Formula; Space group; Case; observed; Theory; Result
Ge2ZrTiO6; R3m; -1.2% uniaxial strain along [0001]; -; PBEsol; "strain energy per atom 0.698 meV atom⁻¹; longitudinal stress in uniaxial tension (+) or compression (−) -1.204 GPa"
W3MoIr2Cu2; Pm; -3% biaxial strain in the (010) plane; -; PBEsol; "DOS within ~0.2 eV of E_F 0.688 states/eV per atom; strain energy per atom 52.20 meV atom⁻¹; mean in-plane stress σ_∥ (positive = tensile) -20.78 GPa"
CuAu-I-type GaAs0.5Sb0.5; -; +1.5% uniaxial strain along [001]; unstrained GaAs0.5Sb0.5 (alloy, F-43m): band gap = 0.81 eV; LDA; theoretical band-gap energy 0.00 eV
ordered Sn0.375Si0.625; Pm; -; -; PBE; average Sn-site bond length (4 nearest neighbors) 2.640 Å
Ru3Ga4; C2/m; -1% biaxial strain in the (100) plane; -; PBEsol; "unit cell dimension a 11.79 Å; b-axis length 4.027 Å; c 5.046 Å; crystallographic density D_x 8.591 g/cm³; avg. NN distance r_NN 2.518 Å; shortest Ga nearest-neighbour distance 2.511 Å"
cubic Laves phase ScAl2; -; -; -; r2SCAN; volume per atom 18.0 Å^3/atom
HfTiZr2O8; I-42m; +1.5% uniaxial strain along [001], other dimensions held; -; r2SCAN; "m_h* (harmonic average over directions) 1.687 m0; strain energy per atom 2.160 meV atom⁻¹; longitudinal stress in uniaxial tension (+) or compression (−) 4.629 GPa"
InAlAsP; Pmm2; on the lattice of InGaAsP; -; MACE-MPA-0 (machine-learned potential); frequency of the lowest Γ-point optical mode (negative values denote imaginary frequencies) 86.31 cm-1